{"formula": "Hf2PbBaO6", "sg": "#146", "xc": "HSE06", "calculated Eg (direct) [eV]": 5.22, "ρ [g/cm³]": 9.14, "formation energy ΔEcp relative to the most competing phases [meV per atom]": 21}
{"formula": "Ta3Si2 (221)", "sg": "#127", "xc": "r2SCAN+rVV10", "E_vac − EF [eV]": 4.40}
{"formula": "Sn2MoO6", "sg": "P42/mnm", "xc": "HSEsol", "calculated Eg (direct) [eV]": 1.81, "calculated band gap with SOC [eV]": 1.81, "ρ [g/cm³]": 6.84, "formation energy ΔEcp relative to the most competing phases [meV per atom]": 48}
{"formula": "CsZnBr3", "sg": "C2/m", "xc": "TASK", "calculated difference between the minimum direct gap and the fundamental gap with the TASK functional [eV]": 0.00}
{"formula": "InTiZrN", "sg": "#164", "xc": "Boltzmann equation in r2SCAN", "off-diagonal share of the lattice thermal conductivity at 300 K from r2SCAN Boltzmann transport [%]": 1.00, "mean fractional phonon linewidth at T = 300 K from r²SCAN Boltzmann transport calculations [%]": 0.60}
{"formula": "Nb4SiC3", "sg": "P63/mmc", "xc": "r2SCAN", "ρ [g/cm³]": 7.18, "formation energy ΔEcp relative to the most competing phases [meV per atom]": 55, "energy of cohesion [eV/atom]": 7.26, "N(EF) [per eV per atom]": 0.44}
{"formula": "InRhCa4 (100)", "sg": "#2", "xc": "r2SCAN", "E_vac − EF [eV]": 3.05}
{"formula": "orthorhombic silicon(IV) sulfide", "sg": "#72", "case": "temperature: 300", "xc": "HSE06+D3", "lattice thermal conductivity along the c axis at 300 K (BTE, HSE06) [W/mK]": 37.93}
{"formula": "ZnGaAlO4", "sg": "Imma", "xc": "AMSET without the carriers' screening of phonons (r2SCAN's bands fitted to HSE06's, with spin-orbit coupling)", "relative contribution of polar optical phonons to electron scattering in the pure crystal at 600 K [%]": 98, "ratio of the maximum n-type power factor along the best axis to the worst-axis power factor at the same carrier concentration (AMSET, 600 K)": 1.0, "maximum n-type power factor along the best axis at 600 K (AMSET) [μW/(cm K²)]": 1.9, "electrical conductivity σ calculated with AMSET for 10¹⁹ cm⁻³ electron doping at 600 K [S/cm]": 41, "electron drift mobility μ computed using AMSET at a carrier density of 10¹⁹ cm⁻³ and 600 K [cm²/Vs]": 26}
{"formula": "NbSi2", "sg": "Cmcm", "xc": "r2SCAN", "square root of the Fermi-surface average of v_F² [10⁵ m/s]": 5.05, "plasma frequency along the a axis [eV]": 4.31, "plasma frequency along the b axis [eV]": 3.63, "plasma frequency for light polarized along c [eV]": 4.45}
{"formula": "defect chalcopyrite cobalt thiogallate", "case": "temperature: 300, grain: 50", "xc": "Boltzmann equation in PET-OMat, on a structure that the potential relaxed and DFT didn't", "remark": "without scattering by spins", "κL along b at 300 K (BTE, MLIP) [W/mK]": 11.22, "c-axis lattice thermal conductivity at 300 K from the Boltzmann transport equation with a machine-learned potential [W/mK]": 14.58, "mean phonon thermal conductivity κph at 300 K and 50 nm grain size from the Boltzmann transport equation with a machine-learned interatomic potential [W/mK]": 4.14}
{"formula": "Ga2MgSiN4 (110)", "sg": "#121", "xc": "r2SCAN+rVV10", "surface energy per unit area [J m-2]": 2.36}